First-principles data

r²SCAN gives Cu2ScInO4 (R-3m) an E_form of -2.0 eV/atom.

r²SCAN predicts that LiPdZnGe (F-43m) has an E_form of -0.4 eV/atom.

r²SCAN gives KWB3O8 (P1) an E_form of -2.4 eV/atom.

GGA-PBEsol predicts that SrSb2 (Fd-3m) has an E_form of -0.5 eV/atom.

HSE gives Sr3PbS4 (Pm-3m) an E_form of -1.9 eV/atom.

r²SCAN predicts that B2C2O7 (R32) has an E_form of -1.8 eV/atom.

r²SCAN gives Rb2BiH (Pnma) an E_form of -0.4 eV/atom.

GGA-PBEsol gives CaNbB4 (P6/mmm) an E_form of -0.5 eV/atom.

r2SCAN+rVV10 predicts that As2Te2IBr (P3m1) has an E_form of -0.2 eV/atom.

r²SCAN predicts that KNaBeH4 (P6_3) has an E_form of -0.3 eV/atom.

r²SCAN predicts that NaPF6 (P4_2/mcm) has an E_form of -2.9 eV/atom.

r²SCAN gives CsPdH (Cmcm) an E_form of -0.3 eV/atom.

r²SCAN gives Sr2AlSbO6 (I4/mmm) an E_form of -2.8 eV/atom.

r²SCAN gives MoRe (Pm-3m) an E_form of 0.1 eV/atom.

HSE gives NaBeSb (P63/mmc) an E_form of -0.3 eV/atom.

GGA-PBEsol gives Er4HgSn4Se11 (C2/m) an E_form of -1.1 eV/atom.